Calculated properties

GGA-PBEsol predicts that InGaAl2P4 (P-4m2) has a lowest Γ-point phonon frequency excluding acoustic modes (imaginary reported as negative) of 68.92 1/cm, an isotropic average of the lattice thermal conductivity tensor at 300 K of 29.38 W/(m K), a lattice thermal conductivity perpendicular to the c axis at 300 K of 33.61 W/(m K), a c-axis lattice thermal conductivity at 300 K of 20.94 W/(m K) and an average κL at 300 K (isotopically pure) of 29.68 W/(m K).